DFT results

* tetragonal Ru4SrCsAs4 (No. 123): DFT-PBEsol shear modulus of elasticity 35 GPa, modulus of elasticity in tension 89 GPa
* hexagonal Ru2Ba5O9I2 (No. 194): DFT (r2SCAN) shear modulus of elasticity 23 GPa, modulus of elasticity in tension 57 GPa
* cubic Zr21Sc6C26 (No. 225): DFT (r2SCAN) K0 206 GPa
* hexagonal Pt3Th (No. 194): DFT (r2SCAN) shear modulus of elasticity 58 GPa, modulus of elasticity in tension 158 GPa
* BaSc3GeN2 (I4/mmm): DFT (r2SCAN) maximum local moment m_max 0.26 μ_B, magnetization 0.08 T, absolute spin polarisation at the Fermi level 82 %
* AgCuBeSiTe4 (Pc): HSE06+D3 total magnetic moment per atom 0.00 μ_B/atom
* Au5Al6O12 (P-62m): DFT (r2SCAN) enthalpy of formation -2.17 eV per atom
* orthorhombic AlCu4Ba (No. 65): DFT (r2SCAN) total magnetic moment per atom 0.00 μ_B/atom
* ScNi3Cu2 (R3m), (11-20) surface, no spin: DFT (r2SCAN) work function Φ 4.13 eV
* rhombohedral TaCsF6 (No. 166): DFT (r2SCAN) calculated lowest direct bandgap 7.14 eV
* CrTiMoO8 (P21/m): r2SCAN+rVV10 total magnetic moment per atom 0.00 μ_B/atom
* tetragonal W3P (No. 121): DFT (r2SCAN) elongation of the equilibrium morphology 1.29, flatness of the equilibrium crystal habit 1, percentage area of the main crystallographic form in the equilibrium habit 62 %, weighted surface energy of the Wulff shape 2.05 J m-2, ΔEf (5 nm particle) 0.144 eV per atom, sphericity Ψ of the equilibrium particle shape 0.88